formula & case & functional & remark & onset of the O K-edge absorption (where the cross-section reaches 0.25 Mb) [eV] & centroid of the O K-edge absorption (over 528 to 548 eV) [eV] & peak energy of the O K-edge absorption (1st of 3 peaks) [eV] & peak energy of the O K-edge absorption (2nd of 3 peaks) [eV] & peak energy of the O K-edge absorption (3rd of 3 peaks) [eV] \\
\hline
a-InGaZnO4 (cooling rate 3 K/ps) & O atom (neighbours Ga at 1.87 Å (which has 4 O), Ga at 1.91 Å (5 O), Zn at 2.15 Å (4 O), Zn at 2.24 Å (3 O); 3.17 Å from the defect) at an O vacancy (charge 0; the missing O was bonded to 1 Ga and 3 Zn; nearest metals Ga at 1.6 Å, Zn at 1.8 Å, Zn at 1.8 Å, Zn at 3.1 Å and Ga at 3.4 Å), 1 eV broadening, energy scale calibrated to ZnO's measured peak & r2SCAN with half a core hole & such values missed their lab check; a learned potential made the glass & 532.88 & 538.71 & 535.6 & 537.5 & 543.6 \\